First-principles data

Calculations on Mo((CH3)3CN)(ads) on Mo(111) with rev-vdW-DF2 yield a shortest bond between an Mo atom of the adsorbate and an Mo atom of the surface of 2.40 Å, a nearest surface Mo distance from adsorbate N of 2.09 Å, a max. C-C bond length (adsorbate) of 1.54 Å, an intra-adsorbate Mo–N bond length of 2.07 Å and an intra-adsorbate C–N bond length of 1.48 Å.